Simulation summary

OH/NH-terminated β-Si$_{3}$N$_{4}$(0001) with 6.0 OH nm⁻² and 6.0 NH nm⁻², C atom (bonded to 3 H and C; one of 2 alike) of intact adsorbed AlMe2(OiPr), areal coverage of 0.67 per square nanometer
functional: r2SCAN ΔSCF on r2SCAN+rVV10 geometries
remark: its lab check passed, but had no case like this; the surface is metastable, as it has a lower form
BE(C 1s) relative to E$_{vac}$ of the surface prior to adsorption (single-line experimental calibration): 289.97 eV